Calculated properties

Ni thermal ALD on the Ni(111) surface with sequential Ni(Me-amd)2, O2 and CH3OH pulses, doses: 10 Pa for 2 s then 100 Pa for 10 s then 100 Pa for 10 s, with 5 s purges, Me-amd: N,N'-dimethylacetamidinate
functional: a mean-field microkinetic model on r2SCAN+rVV10//rev-vdW-DF2 (worse than guessing on published processes)
remark: this model missed its lab check; the model has no sink for the precursor's carbon, so any that stays limits growth; saturation is unsure, as dense layers rebuild the surface; self-limited growth
net per-cycle Ni growth at 300 °C: 1.6 atoms/nm²
net per-cycle Ni growth at 400 °C: 0.21 atoms/nm²